{"compound": "KSbP2S6", "space_group": "#7", "method": "r2SCAN meta-GGA", "formation enthalpy [eV per atom]": -0.57}
{"compound": "NaZnAs", "space_group": "P4/nmm", "method": "r2SCAN meta-GGA", "mass density [g cm⁻³]": 4.48, "energy above the convex hull of competing phases [meV/atom]": -94, "crystal binding energy relative to isolated atoms [eV per atom]": 2.35}
{"compound": "Rb3Au3Sb2", "space_group": "#166", "method": "an independent-particle absorption spectrum (r2SCAN, shifted to HSE06's gap)", "remark": "by direct transitions alone, 0.46 eV above the indirect gap", "threshold energy hν for an absorption coefficient of 1 per micron [eV]": 2.08}
{"compound": "Ta2CS", "space_group": "#194", "method": "r2SCAN meta-GGA", "mass density [g cm⁻³]": 12.35, "energy above the convex hull of competing phases [meV/atom]": 120, "crystal binding energy relative to isolated atoms [eV per atom]": 7.43, "density of states at the Fermi level [per eV per atom]": 0.40}
{"compound": "PbGeS3", "space_group": "#9", "method": "r2SCAN+rVV10", "remark": "without LO-TO splitting", "ω_max(Γ) [1/cm]": 434}
{"compound": "Pt3SbTe2", "space_group": "#164", "method": "r2SCAN+rVV10", "formation enthalpy [eV per atom]": -0.34}
{"compound": "cotunnite (PbCl2)", "method": "r2SCAN+rVV10", "net magnetization [μB/atom]": 0.00}
{"compound": "YAcBr6", "space_group": "#174", "method": "r2SCAN meta-GGA", "high-frequency dielectric constant ε∞ (r2SCAN)": 4.02}
{"compound": "AgNbCl6", "space_group": "#1", "method": "r2SCAN+rVV10", "net magnetization [μB/atom]": 0.00}
{"compound": "Li2AlSb", "space_group": "#216", "method": "DFT (PBEsol)", "volume [Å³ per atom]": 19.9}
{"compound": "LiIn3Br6", "space_group": "#225", "method": "r2SCAN+rVV10", "formation enthalpy [eV per atom]": -0.99}
{"compound": "defect chalcopyrite CdIn2Se4", "space_group": "#82", "method": "HSE06 hybrid DFT", "calculated electronic band gap [eV]": 1.86, "experimental value": "band gap 1.3 eV (β, indirect, absorption edge)"}
{"compound": "Na3O(CN)", "space_group": "#99", "method": "HSE06+D3", "calculated electronic band gap [eV]": 4.29}
{"compound": "CdGeN2", "space_group": "#33", "method": "r2SCAN meta-GGA", "volume [Å³ per atom]": 13.1}
{"compound": "ScTi2N2", "space_group": "#71", "method": "r2SCAN meta-GGA", "intrinsic (phonon-limited) resistivity along the easy transport direction at 300 K [μΩ-cm]": 23.51}
{"compound": "NaBeF3", "space_group": "#15", "method": "r2SCAN+rVV10", "calculated electronic band gap [eV]": 8.10}
{"compound": "ilmenite-type NaMnCl3", "method": "r2SCAN+U+rVV10", "mass density [g cm⁻³]": 2.67, "energy above the convex hull of competing phases [meV/atom]": 4, "experimental value": "density 2.62 g/cm³ (ilmenite type, 293 K, immersion in toluene)"}
{"compound": "Ca2H2O", "space_group": "#164", "method": "r2SCAN meta-GGA", "volume [Å³ per atom]": 13.1}
{"compound": "SnB5O7F3", "space_group": "#36", "method": "r2SCAN meta-GGA", "formation enthalpy [eV per atom]": -2.58}
{"compound": "RbKCu2H4", "space_group": "#13", "method": "r2SCAN meta-GGA", "formation enthalpy [eV per atom]": -0.20}
{"compound": "ZrGe", "space_group": "Fm-3m", "method": "r2SCAN+rVV10", "isochoric thermal pressure coefficient γV at 300 K from r²SCAN [MPa/K]": 2.63}
{"compound": "AgCuI2", "space_group": "F-43m", "method": "HSE06 hybrid DFT", "calculated electronic band gap [eV]": 2.47}
{"compound": "K2LiCoH6", "space_group": "P-3m1", "method": "r2SCAN meta-GGA", "net magnetization [μB/atom]": 0.00}
{"compound": "cubic Li3Sb", "method": "r2SCAN meta-GGA", "largest principal effective mass of holes [m₀]": 0.36, "VB1–VB2 splitting at the VBM [eV]": 0.31, "smallest splitting between the lowest and next conduction bands near the conduction band minimum [eV]": 2.23, "closest approach in energy of the top valence band to the next lower band around the VBM [eV]": 0.00, "abs(Ec↑ − Ec↓) [eV]": 0.00, "energy separation between the VBM and the opposite-spin valence band edge [eV]": 0.00}